DFT results

beta-gallium oxide, Be–F defect pair (Be$_{Ga}$–F$_{O}$), charge +1, spin 1/2, on the Ga site with 4 O at a mean 1.84 Å and the O site with 3 Ga at a mean 1.91 Å, about C1 symmetry, nucleus: F with 1 Be at 1.71 Å, part of the defect, 2.63 Å from the atom with the most spin by DD-PBE0 on HSE06 geometries → ¹⁹F isotropic hyperfine interaction A$_{iso}$ 8.98 MHz, axial component b of the fluorine-19 hyperfine interaction (A∥ = a$_{iso}$ + 2b) 18.3 MHz, atomic spin population (Voronoi partitioning) 0.008 electrons
ordered Hf$_{0.5}$Zr$_{0.5}$O$_2$ (space group No. 7), F–Ti defect pair (F$_{O}$–Ti$_{Hf}$), polar orthorhombic phase, Hf and Zr in alternate (001) planes, charge +2, spin 1/2, on the O site with 1 Hf and 2 Zr at a mean 2.11 Å, about C1 symmetry, nucleus: F with 2 Zr at 2.11 to 2.24 Å and 1 Ti at 2.44 Å, part of the defect, 2.75 Å from the atom with the most spin by PBEsol on HSE06 geometries (remark: in a test radical the isotropic part was over 25% off the all-electron value) → ¹⁹F isotropic hyperfine interaction A$_{iso}$ -6.29 MHz, axial component b of the fluorine-19 hyperfine interaction (A∥ = a$_{iso}$ + 2b) 1.85 MHz
GaN (gallium nitride), Mg–F defect pair (Mg$_{Ga}$–F$_{i}$), charge -1, spin 1/2, about Cs symmetry, nucleus: F with 1 Mg at 1.85 Å, part of the defect, 2.18 Å from the atom with the most spin by r2SCAN on HSE06 geometries (remark: in a test radical the isotropic part was over 25% off the all-electron value) → ¹⁹F isotropic hyperfine interaction A$_{iso}$ 288 MHz, axial component b of the fluorine-19 hyperfine interaction (A∥ = a$_{iso}$ + 2b) 160 MHz
4H-SiC (space group P63mc), Al on Si's site next to interstitial F, 4H polytype, charge -1, spin 1/2, on the hexagonal site of Si, about C1 symmetry, nucleus: F with 1 Al at 1.77 Å and 1 Si at 1.83 Å, part of the defect, 2.21 Å from the atom with the most spin by HSE06 (remark: this charge is never the stable one; in a test radical the isotropic part was over 25% off the all-electron value) → ¹⁹F isotropic hyperfine interaction A$_{iso}$ 194 MHz, axial component b of the fluorine-19 hyperfine interaction (A∥ = a$_{iso}$ + 2b) 126 MHz